Computed values

compound; symmetry; theory; remark; highest optical phonon frequency at Γ [cm^-1]
S₄Se₆Sn₃Zr₂; P3m1; rVV10; without LO-TO splitting; 303
Ba2AuO3; Immm; GGA-PBEsol; without LO-TO splitting; 502